## Sc16W15MoN48 (#146)
r²SCANh results
net magnetic moment μ: 0.00 μB per atom

## GeSi2O6 (#5)
r2SCAN results
theoretical E_gap: 5.49 eV

## LaGaSi (#109)
r²SCAN+rVV10 results
crystal density: 5.90 g/cm^3
energy relative to competing phases: -16 meV atom⁻¹
cohesive energy: 4.85 eV/atom
DOS at the Fermi level: 0.24 per eV per atom

## Na2Sb4O11 (R-3c)
HSE06 results
theoretical minimum direct band gap: 2.84 eV

## FeBe8Ge3Si4P16 (I-4)
HSEsol results
theoretical E_gap: 0.00 eV

## (11-22) AlB2-type TaB2 surface (#191)
PBEsol results
E_vac − EF: 4.41 eV
measured: TaB2 (P6/mmm): work function 4.09 eV (298 K)

## wurtzite MgSe, neutral magnesium vacancy (V_Mg)
r2SCAN results
total magnetic moment difference (cell with one vacancy minus perfect cell): 0.00 Bohr magnetons

## Zr5CrSb2 (#140)
r2SCAN results
K0: 110 GPa